Computed values

With MACE-MPA-0 (machine-learned potential), we obtain for a neutral Sn vacancy defect (VSn) (4-fold site) in monoclinic Ge₂Si₃C₃Sn₂ in Cm (30-atom host supercell, chemical potentials taken from the elemental phases) an energy of formation of 4.56 eV.
Calculations on a neutral B interstitial in MoAs2 in I4/mmm (27-atom cell, As-rich) with PET-OMat-S (machine-learned potential) (remark: doubtful: it includes the strain energy of another functional's geometry) yield an energy of formation of 3.71 eV.
With vdW-DF-cx, we obtain for a neutral In vacancy defect (VIn) (site 2 of 3) in trigonal In₃GaSe₂S₂ in P3m1 (+1.5% biaxial (0001) strain, 32-atom supercell, elemental reference states) (remark: doubtful: it includes the strain energy of another functional's geometry) an energy of formation of 2.47 eV.
Calculations on a neutral Cu vacancy (site 2 of 2) in Cu3PS4 in Pmn21 (32-atom cell, from the pure elements) with PBE+D3(BJ) (remark: doubtful: it includes the strain energy of another functional's geometry) yield an energy of formation of 0.47 eV.
With SCAN, we obtain for a neutral interstitial Li atom (Liᵢ) in rhombohedral Cu₂InAlO₄ in R3̄m (32-atom host supercell, chemical potentials taken from the elemental phases) (remark: doubtful: it includes the strain energy of another functional's geometry) an energy of formation of 0.39 eV.
Calculations on the neutral vacancy (VRu) in hcp Ru (36-atom host supercell, chemical potentials taken from the elemental phases) with r2SCAN meta-GGA yield an energy of formation of 2.86 eV.
Calculations on a neutral S vacancy (site 4 of 7) in ZnS in Cm (42-atom cell, Zn-rich) with r2SCAN meta-GGA (remark: doubtful: it includes the strain energy of another functional's geometry) yield an energy of formation of 1.98 eV.
With r2SCAN meta-GGA, we obtain for a neutral Ni vacancy defect (VNi) in tetragonal LiAlNi₄Se₈ in I4̄m2 (28-atom host supercell, chemical potentials taken from the elemental phases) an energy of formation of 1.91 eV.
Calculations on a neutral Si vacancy defect (VSi) in ε-FeSi in P2₁3 (supercell of 32 atoms, under iron-rich conditions) with PET-OMat-S (machine-learned potential) yield an energy of formation of 1.96 eV.
Calculations on a neutral Zr vacancy defect (VZr) in tetragonal ordered Zr₀.₅Hf₀.₅O₂ in I4̄m2 (30-atom host supercell, chemical potentials taken from the elemental phases) with MACE-MPA-0 (machine-learned potential) yield an energy of formation of 15.58 eV.
With DFT (PBEsol), we obtain for a neutral O vacancy defect (VO) (site 3 of 6) in rhombohedral Zn₃InAlO₆ in R3m (33-atom host supercell, chemical potentials taken from the elemental phases) an energy of formation of 4.45 eV.
With DFT (PBE), we obtain for a neutral O vacancy defect (VO) in a sheet of ZnH₂O₂ (35-atom host supercell, chemical potentials taken from the elemental phases) an energy of formation of 3.35 eV.